Simulation summary

a (010)-oriented Cd4SSeTe2 surface (space group Cm) (11.0 Å thick layer) was studied in Stillinger-Weber (force field), where its γ_surf equals 0.6 J m-2. Within PBE, a (11-20)-oriented MoVN2 surface (space group P-6m2) (7.1 Å thick layer) is found to have a γ_surf of 2.5 J m-2. a (110)-oriented zinc-blende mercury selenide surface (space group F-43m) (15.5 Å thick layer) was studied in PBEsol (remark: doubtful: it includes the strain energy of another functional's geometry), where its γ_surf equals 0.2 J m-2. Within rigid-ion Morse (force field), a (0001)-oriented surface of geikielite (magnesium titanate) (13.9 Å thick layer) is found to have a γ_surf of 1.1 J m-2.